* Al<sub>2</sub>NbPt<sub>4</sub>Ti (P4/mmm, tetragonal): DFT (PBE) formation energy -0.78 eV per atom
* GST-124 (GeSb<sub>2</sub>Te<sub>4</sub>), sheet: rev-vdW-DF2 formation energy -0.06 eV per atom
* La2CrO6 (I-42m): DFT (PBE) formation energy -2.82 eV per atom
* GeNi<sub>3</sub>Si<sub>2</sub> (Pmm2, orthorhombic): DFT (PBE) formation energy -0.35 eV per atom